Calculated properties

At the r2SCAN level, S-site Se in Zr2S (space group P-3m1, no. 164) (1 of 9 replaced) shows a ΔE_sub of 1.02 eV.

At the HISS level, S-site Cl in Cs2Pt3S4 (space group Fmmm, no. 69) (1 of 16 replaced) (remark: doubtful) shows a calculated largest Eg near the Fermi energy of 1.139 eV.

At the BEEF-vdW level, the (110) surface of Ti4Rh5Al (space group P4/mmm) (4.1 Å film) (remark: doubtful: it includes the strain energy of another functional's geometry) shows a surface formation energy of 1.90 J/m2.

According to HISS, NbMoS2Se2 (space group C2/m, no. 12) has a calculated energy band gap of 0.00 eV.

According to PBEsol, L12 Co3Pd has a min. optical phonon freq. at Γ (imag. as negative) of 102.3 cm-1.

According to LDA, a neutral Sc vacancy (site 1 of 2) in Y2Sc4InN7 (space group C2/m, no. 12) (42-atom simulation cell) (remark: doubtful: the moment doesn't fit the electron count, so bands are partly filled on this k-mesh) has a total spin magnetic moment of the cell of 0.870 μ_B and a largest single-site spin moment (m_max) of 0.121 μ_B.

According to r2SCAN+D3(BJ), the (100) surface of TiWCu (space group P4/nmm) (7.8 Å film) has an electron work function of 3.87 eV.

According to LDA, the (010) face of HgZn2Se3 (space group Cc, no. 9) (18.5 Å thick film) (remark: doubtful: it includes the strain energy of another functional's geometry) has a surface formation energy of 0.48 J/m2.

According to HSE06, Cd substituting for Al (site 3 of 3) in NbIr4Al5 (space group P4/mmm) (1 in 20) has a density of states within about 0.4 eV of the Fermi energy of 0.162 states/eV per atom.

According to r2SCAN, neutral N at an interstitial site in MoIr6Rh (space group P-6m2, no. 187) (24-atom simulation cell) has a displacement d_max of the most displaced host atom of 0.339 angstrom.

According to r2SCAN, MgCu4Sn-type MgPrNi4 has a density of states within about 0.4 eV of the Fermi energy of 1.153 states/eV per atom, a spin polarisation of the electronic states near the Fermi level of 63.14 % and a largest single-site spin moment (m_max) of 1.908 μ_B.

At the rSCAN level, CaMgS2 (space group Cmcm, no. 63) shows a harmonic mean of the directional hole effective masses of 0.556 m₀.